Simulation summary

HSE06 gives YWN3 (Pnma) a calculated band gap of 3.1 eV.
r2SCAN+rVV10 gives CsMgSc23Hf6Se32S16 (P2/m) a calculated band gap of 1.0 eV.
HSE06 predicts that PrNiBi (F-43m) (remark: 4f levels left out) has a calculated band gap of 0.4 eV.
r2SCAN gives Tl3Ru4O14 (C2) a calculated band gap of 0.0 eV.
DD-r2SCANH with spin-orbit coupling predicts that GaP6N11 (Cm) has a calculated band gap of 3.9 eV.
r2SCANh predicts that inverse spinel CdIn2S4 (Imma) has a calculated band gap of 1.4 eV. As measured, CdIn2S4 (spinel, Fd-3m) has a band gap of 2.3 eV.
HSE06 gives Cs5LaBi4Te10 (C2/m) a calculated band gap of 2.0 eV.
r2SCAN gives Li2BaSrSb2 (Pmc21) a calculated band gap of 0.9 eV.